First-principles data

formula; case; theory; remark; ⁷¹Ga C_Q [MHz]; electric field gradient asymmetry parameter
amorphous InGaZnO4 with a low mass density of 5.24 g cm⁻³; "Ga atom (with a share of the trapped electrons; neighbours O at 1.91, 1.92 and 1.92 Å; nearest metal Zn at 2.51 Å; 1.6 Å from the defect) at an O vacancy (charge 0; the missing O was bonded to 1 Ga and 3 Zn; nearest metals Ga at 1.6 Å, Zn at 1.7 Å, Zn at 2.5 Å, Zn at 2.6 Å and Zn at 3.7 Å)"; LAK on r2SCAN geometries; "such values missed their lab check; a learned potential made the glass"; -25.7; 0.56